Simulation summary

compound  symmetry  system  theory  total magnetization of the cell [Bohr magnetons]  largest local magnetic moment (spin contribution) [Bohr magnetons]
SnHf2GeO8  Pmmm  nitrogen replacing oxygen (N_O) (next to 1 Hf and 2 Sn), 1 in 24  r2SCAN meta-GGA  1  0.745